1. tetragonal Si5Ti11 (I422): DFT (r2SCAN) shear modulus 93 GPa, modulus of elasticity in tension 231 GPa
2. tetragonal Al3Cu4GeMg8Se16 (P-42m): r²SCANh computed fundamental gap including spin–orbit effects 0.82 eV, D_calc 4.01 g/cm³, energy relative to competing phases 42 meV atom⁻¹
3. monoclinic In2O5Si (C2/c): r²SCAN+rVV10 B_0 152 GPa
4. orthorhombic CoNbNiSi2Zr (Pmn21): DFT (r2SCAN) mean atomic volume 14.0 Å^3/atom